crystal	symmetry	system	theory	remark	result
InGaZnO4	P2/m	interstitial F, Ga and Zn ordered in rows, charge 0, spin 1/2, about Cs symmetry, nucleus: F with 2 Zn at 1.93 Å and 1 Ga at 2.03 Å, part of the defect, 2.31 Å from the atom with the most spin	DFT-HSE06	-	net spin on the atom (in its Voronoi cell) 0.027 electrons; net s spin on the atom (in its PAW sphere) 0.001 electrons; net p spin on the atom (in its PAW sphere) 0.026 electrons
a free-standing (101) film of 3 cation layers cut from tetragonal (P42/nmc) HfO2	-	indexed on a 3.6 × 3.6 × 5.2 Å cell, bare	r2SCAN+rVV10	not checked against measurements	effective coordination number in cation layer 1 (counted from the surface, mean of both faces) 6.3; effective coordination number in cation layer 2 (counted from the surface, mean of both faces) 7.3
a-SiO$_{2}$ surface at a coverage of 4.1 OH/nm²	-	band of the O-H stretch of hydrogen-bonded OH bonded to Si (one mode per cell) at the reacting site after the step O-H* + O-SiH3* → (O)2SiH2* + H2 (earlier: SiH3(NiPr2) binds at O-H and loses NiPr2 as HNiPr2), simulation cell of 1.5 nm²	r2SCAN+rVV10	not checked against measurements; one small patch, and a learned potential made the glass; the product may have lower forms	infrared intensity (per cell, field normal to the surface) 0.2 km/mol
diamond cubic Si	No. 227	As$_{Si}$-C$_{Si}$, N↑ − N↓ equivalent to 0 μB at q = +1 and 1 μB at q = 0	DFT-HSE06	the pair isn't bound at some charges	mass-weighted displacement ΔQ between the charge states (+1/0) 3.47 amu^½ Å; largest displacement of an atom between the charge states (+1/0) 0.52 Å
BH$_{3}$/α-Al$_{2}$O$_{3}$(0001) adsorption system, fluorinated surface with 15.3 bridging fluorine atoms/nm²	-	adsorbed without dissociation, 0.73/nm²	r2SCAN+rVV10	-	net Bader charge on the adsorbate 0.00 e; vacuum level shift on adsorption 0.11 eV
reaction Ru(dmpd)* + O* → Ru(CH3C(CH2)CC(CH2)CH3)* + OH* on Ru(10-11)	-	dmpd: 2,4-dimethylpentadienyl	rev-vdW-DF2	this method missed its lab check	activation barrier from the separately adsorbed reactants 1.63 eV
electron-induced dipolar dissociation of gaseous ZrCl$_{4}$(PH$_{3}$) into Cl⁻ and ZrCl$_{3}$(PH$_{3}$)⁺	-	-	B2GP-PLYP-D3(BJ)//ωB97X-D3(BJ)	not checked against measurements	thermochemical threshold energy at 0 K 7.62 eV
bare (110) face of molybdenum	-	TaCl5 adsorbed on a full inhibitor layer of (dimethylamino)trimethylsilane (bound by SiMe3(NMe2) → SiC5H14N* + ½ H2; 2.0 per nm²), supercell area of 1.54 nm²	rev-vdW-DF2//r2SCAN+rVV10	not checked against measurements	molecular adsorption energy (negative if bound) -0.80 eV
substitutional C at the Al site 5.5 Å below the Al-terminated γ-TiAl(110) surface	-	Miller indices refer to the four-atom cell, C relaxes away from the lattice site	BEEF-vdW on rescaled rev-vdW-DF2 geometries	the same calculation in rev-vdW-DF2 missed its lab check on pure metals	substitution energy (C taken from gaseous CH4 minus 2 H2, Al returned to solid Al) 3.34 eV